DFT results

Within DFT (PBEsol), a (100)-oriented Ca₄PbTe₅ surface (I4/mmm) (9.0 Å thick) is found to have an ionisation energy of 4.55 eV. a (100)-oriented CaMnSb₂ surface (P4/nmm) (4.3 Å thick) was studied in HISS (remark: not the ground state), where its theoretical energy gap equals 0.00 eV. a (110)-oriented Ni₄Si surface (I4/m) (7.7 Å thick) was studied in HSEsol, where its theoretical energy gap equals 0.00 eV. Within r2SCAN meta-GGA, a (100)-oriented Ba₃Al₂Ge₂ surface (Immm) (6.5 Å thick) is found to have an electron work function of 2.49 eV. Within HSE06 hybrid DFT, Au_{Pt} in MnPt₂Ag (P2/m) (1 of 16 replaced) is found to have a substitution energy E_sub of 0.30 eV. Mn substituting for Mg in geikielite (MgTiO3) (R-3) (1 in 8) was studied in sX-LDA, where its theoretical largest gap near E_F equals 4.274 eV, its theoretical ε(lowest unoccupied) − ε(highest occupied) equals 4.274 eV, its net spin magnetic moment per cell equals 5 Bohr magnetons and its largest on-site spin moment equals 4.665 Bohr magnetons. When undoped MgTiO3 (R-3) is measured, the band gap is 3.7 eV (298 K). RuNi₈ (I4/mmm) was studied in HSE12s, where its cell volume per atom equals 12.2 Å^3/atom. In₅GaP₄As₂ (Cm) was studied in DFT (PBEsol) (remark: doubtful: the gap is so narrow that the bands may be inverted), where its direction-averaged hole mass m_h (harmonic mean) equals 0.067 m₀. a (100)-oriented manganese aluminum germanide surface (Pnma) (12.4 Å thick) was studied in r2SCAN meta-GGA, where its largest on-site spin moment equals 3.805 Bohr magnetons. Within HSE12, As_{Pt} in Pt₂In₃ (P3̄m1) (1 of 12 replaced) is found to have a D(E) averaged from about 0.4 eV below to about 0.4 eV above E_F of 0.197 states/eV per atom. Within HSE06 hybrid DFT, a (100)-oriented In₂Al₃P₅ surface (C2) (13.3 Å thick) is found to have a theoretical energy gap of 1.74 eV. Within Hartree-Fock, neutral Cuᵢ in RaCoO₆At (P312) (27-atom simulation cell) is found to have a net spin magnetic moment per cell of 1 Bohr magnetons and a largest on-site spin moment of 0.213 Bohr magnetons.